Calculated properties

[BLYP] Ag4MgS8Si2Zn (space group Amm2, No. 38) (remark: doubtful): mh* (harmonic average over directions) = 1.072 m0